DFT results

compound & symmetry & case & theory & remark & result \\
\hline
SrCu$_4$Ag(131) slab & No. 65 & - & r2SCAN meta-GGA & - & workfunction 3.38 eV \\
Nd$_2$Be$_2$SiO$_7$ & No. 113 & - & DD-r2SCANH & 4f levels left out & theoretical E$_g$ 8.11 eV \\
ScPt$_2$In$_2$(01$\bar{1}$2) slab & No. 164 & - & r2SCAN+rVV10 & - & workfunction 4.40 eV \\
NiTaO$_3$ & No. 2 & - & r2SCAN+U & - & density 7.73 g/cm³; formation energy with respect to competing phases 288 meV/atom \\
ZrNb2C2 & R-3m & - & r2SCAN meta-GGA & - & density 7.29 g/cm³; formation energy with respect to competing phases 3 meV/atom; E$_{coh}$ 7.51 eV atom⁻¹; D(E$_F$) 0.23 per eV per atom \\
chalcopyrite MgSiAs2 & I-42d & - & r2SCAN meta-GGA & - & EPC constant λ at a p-type doping level of 0.1 holes/atom (r2SCAN) 0.77; logarithmic average frequency of the Eliashberg function α²F(ω) from r2SCAN with 0.1 doped holes per atom 11.1 meV; T$_c$ (anisotropic, r2SCAN, 0.1 holes/atom) 5.3 K; r2SCAN T$_c$ for p-type doping of 0.1 holes per atom 4.8 K \\
Sc$_3$Sb$_2$S & No. 164 & - & r2SCAN meta-GGA & - & shear modulus 48 GPa; Young's modulus (Y) 120 GPa \\
CsLaSe$_2$ & No. 166 & - & r2SCAN meta-GGA & - & formation energy per atom -2.09 eV atom⁻¹ \\
ScNi2In2 & P-3m1 & - & r2SCAN meta-GGA & - & density 7.42 g/cm³; formation energy with respect to competing phases 13 meV/atom; E$_{coh}$ 4.03 eV atom⁻¹; D(E$_F$) 0.34 per eV per atom \\
ordered Sn$_{0.5}$Ge$_{0.5}$Se & No. 26 & - & r2SCAN's bands fitted to HSE06's (with spin-orbit coupling) & - & HSE06+SOC band gap of the bands used 1.09 eV \\
Fe6IrSi & P4/mmm & (112) surface & r2SCAN meta-GGA & - & surface energy per unit area 2.23 J m⁻² \\
Ti$_2$WB$_2$ & No. 127 & - & r2SCAN meta-GGA & - & formation energy per atom -0.69 eV atom⁻¹ \\
Nb$_2$O$_3$ & No. 15 & - & anisotropic Eliashberg theory in r2SCAN & - & T$_c$ (anisotropic Eliashberg, r2SCAN) 0.0 K \\
RbBa$_2$Bi$_2$O$_7$ & No. 139 & - & r2SCAN meta-GGA & - & current spin polarization (I$_{maj}$ − I$_{min}$)/(I$_{maj}$ + I$_{min}$) 0.00 %; smallest principal value of the plasma frequency tensor 0.45 eV; largest principal plasma frequency 2.88 eV; ρ$_{0λ}$ 59.9 10⁻¹⁶ Ω m²; resistivity–mean free path product along the most favorable axis 41.8 10⁻¹⁶ Ω m²; worst-axis ρλ product 463.1 10⁻¹⁶ Ω m² \\
Fe2Co2Ge & R-3m & - & Meep, on r2SCAN & - & polarization extinction ratio (PER) of the wire grid at 365 nm 29.5 dB; wire grid polarizer transmission (365 nm) 66 % \\
YSc$_4$Se$_6$ & No. 63 & - & r2SCAN meta-GGA & - & atomic volume 22.1 A^3/atom \\
Sc$_2$(SO$_4$)$_2$(SeO$_4$) & No. 7 & - & r2SCAN+rVV10 & - & atomic volume 13.8 A^3/atom \\
Y5Zr3N8 & R-3m & - & r2SCAN meta-GGA & - & formation energy per atom -1.97 eV atom⁻¹ \\
ordered BeTe$_{0.5}$Se$_{0.5}$ & No. 122 & - & HSE06 hybrid DFT & - & theoretical E$_g$ 2.93 eV \\
Ti$_3$SnN$_2$ & No. 194 & - & r2SCAN meta-GGA & - & density 6.37 g/cm³; formation energy with respect to competing phases 34 meV/atom; E$_{coh}$ 5.87 eV atom⁻¹; D(E$_F$) 0.57 per eV per atom \\
RbCu$_3$Se$_2$ & No. 12 & - & HSE06 hybrid DFT & - & theoretical min. direct gap 1.10 eV \\
Zr$_3$ON & No. 12 & spin-orbit: if heavy & r2SCAN meta-GGA & - & r2SCAN electron-phonon resistivity at 300 K in the lowest-resistivity direction, including any SOC correction 38.72 uOhm cm; ratio of worst-direction to best-direction resistivity in r2SCAN, after any SOC correction 2.74; Ziman resistivity ρ$_e$-ph at T = 77 K (r²SCAN plus SOC correction, if any) 8.92 uOhm cm; temperature coefficient of the phonon-limited resistivity at 300 K (r2SCAN, with any spin-orbit correction) 0.386 % per K; Drude relaxation time at 300 K 6.6 fs; unscreened plasma frequency ω$_p$ from the r²SCAN functional 3.41 eV \\
antiperovskite Li$_3$OBr & No. 221 & temperature: 300 & r2SCAN meta-GGA & - & highest principal lattice thermal conductivity (LTC) at 300 K from an r2SCAN phonon BTE calculation 5.10 W/m·K; direction-averaged phonon thermal conductivity of the isotopically pure crystal at 300 K from the Boltzmann transport equation with r2SCAN 5.20 W/m·K; Γ$_{4ph}$/Γ$_{total}$ of heat-carrying phonons at 300 K (r2SCAN, BTE) 15.4 %; phonon mean free path at 50% cumulative lattice thermal conductivity at 300 K (BTE, r2SCAN) 18.7 nm; r2SCAN phonon thermal conductivity in the a direction at 300 K from Boltzmann transport theory 5.10 W/m·K; r2SCAN lattice thermal conductivity κ$_L$ in the b direction at 300 K from the phonon Boltzmann equation 5.10 W/m·K \\
ErFe4B & P6/mmm & - & r2SCAN+DMFT at 600 K with a fixed double counting, paramagnetic, from the conductivity under 0.5 eV & - & DMFT plasma frequency from the optical conductivity below 0.5 eV 4.35 eV \\